tetragonal InGa₄P₃As₂ (space group I4̄m2, #119), Vac_P⁰ defect (site 2 of 2), 30-atom cell, from the pure elements by PET-OMat-S (machine-learned potential) -> defect formation energy 3.05 eV
A15 Mo₃Si (space group Pm3̄n, #223), Nb_Si defect, 12.5% Nb by PBEsol+DMFT -> largest local d moment surviving at long times in the paramagnet 0.072 μB, maximum short-time (τ = 0) d-shell moment 1.744 μB
Sr2TeBr2 (space group R-3m), sheet, 3 layers by rVV10 -> ionization energy 5.91 eV
rhombohedral Li₄BaBi₂ (101̄1) surface (space group R3̄m, #166), 12.4 Å film by SCAN+rVV10 -> ionization energy 3.28 eV
CuIrS2 (space group P21/m) by vdW-DF2 (remark: doubtful: it includes the strain energy of another functional's geometry) -> E_form -0.31 eV/atom
D023 ZrAl₃ (1 0 0) surface (space group I4/mmm, #139), 6.0 Å film by DFT-LDA (remark: doubtful: it includes the strain energy of another functional's geometry) -> surface formation energy 1.97 J/m^2
tetragonal MnRuSe₂ (space group P4̄m2, #115), 2D slab, 1 layer by r²SCAN+D3(BJ) (remark: doubtful) -> total magnetic moment per atom 0.49 μB/atom
Zn4SSe3 (space group P-4m2) by GW (G₀W₀@r²SCAN) -> calculated width of the largest electronic gap close to EF 2.560 eV, calculated electronic gap between occupied and empty levels 2.560 eV